formula; case; method; remark; result
MoOBr2 adsorbed on the Mo(110) surface precovered with 8.0 × 10^14 O atoms/cm²; 1.12 nm² cell; rev-vdW-DF2; this method missed its lab check on clean surfaces; adsorption energy, with more negative values meaning stronger binding -3.97 eV
ZrCp(NMe2)3 adsorbed on 4H-SiC(0001), with one OH on each top Si atom; coverage 1.02 per nm², intact; r2SCAN+rVV10; "not checked against measurements; an idealized termination"; Ead (negative values indicate attraction to the surface) -0.83 eV
adsorbed CH3F on Al/Ni-terminated NiAl(110); -; rev-vdW-DF2; this method missed its lab check; "adsorption energy, with more negative values meaning stronger binding -0.25 eV; formation energy w.r.t. CH4(g) + HF(g) + H2(g) 0.86 eV"
Si2Cl6 adsorbed on bare Ir(111); coverage 0.98 per nm², intact; rev-vdW-DF2; "the same calculation in r2SCAN+rVV10 missed its lab check; at best metastable, as a reacted form is lower in r2SCAN+rVV10"; Ead (negative values indicate attraction to the surface) -0.57 eV
MgCp2 adsorbed on bare MgO(100); coverage 0.71 per nm², intact; HSE06-D3//r2SCAN+rVV10; not checked against measurements; Ead (negative values indicate attraction to the surface) -0.75 eV
MoO2Cl2 precursor or reactant on an unpassivated monoclinic ZrO2(-111) surface; coverage 0.75 per nm², intact; HSE06-D3//r2SCAN+rVV10; "not checked against measurements; at best metastable, as a reacted form is lower in r2SCAN+rVV10"; Ead (negative values indicate attraction to the surface) -3.12 eV
adsorbed HfCl4 on the hydroxylated (-111) surface of monoclinic HfO2, with 2.3 terminal and 2.3 bridging OH groups per nm²; coverage 0.76 per nm², intact; RPBE-D3//r2SCAN+rVV10; "not checked against measurements; partly dissociated, with a bond stretched by over 18%; at best metastable, as a reacted form is lower in r2SCAN+rVV10; a bond of the surface opens"; Ead (negative values indicate attraction to the surface) -2.37 eV
SiH2F2* on Si-terminated NbSi2(10-12); -; RPBE//rev-vdW-DF2; "the same calculation in rev-vdW-DF2 missed its lab check; some starts fell apart, so it may be short-lived"; "adsorption energy, with more negative values meaning stronger binding -0.16 eV; formation energy w.r.t. HF(g) + SiH4(g) + H2(g) -2.38 eV"
iPrOH adsorbed on hydroxylated hexagonal La2O3(0001), with 10.0 OH per nm²; coverage 0.83 per nm², intact; rev-vdW-DF2//r2SCAN+rVV10; "not checked against measurements; one of several forms of this termination; the surface is metastable, as it has a lower form"; Ead (negative values indicate attraction to the surface) -1.05 eV
atomic S adsorbed on α-cristobalite SiO2(101) with 2.4 OSiMe3 and 2.4 OH per nm²; coverage 0.61 per nm²; RPBE-D3//r2SCAN+rVV10; "not checked against measurements; distant slab atoms move, so it may depend on the cell's size; one of several forms of this termination; at best metastable, as a reacted form is lower in r2SCAN+rVV10"; Ead (negative values indicate attraction to the surface) -0.50 eV
CH3C(CH2)NCCH2 adsorbed on Si-terminated NiSi2(111); -; r2SCAN+rVV10//rev-vdW-DF2; the same calculation in rev-vdW-DF2 missed its lab check; "adsorption energy, with more negative values meaning stronger binding -2.76 eV; formation energy w.r.t. CH4(g) + NH3(g) + H2(g) 5.61 eV"
Ru(C2H5)Cp(CO)2 adsorbed on Ru(0001) precovered with 1.3 (Cp) per nm²; 1.59 nm² cell; optB88-vdW//rev-vdW-DF2; the same calculation in rev-vdW-DF2 missed its lab check on clean surfaces; "adsorption energy, with more negative values meaning stronger binding -2.70 eV; adsorption energy relative to that on the clean surface (positive = destabilized) -0.06 eV"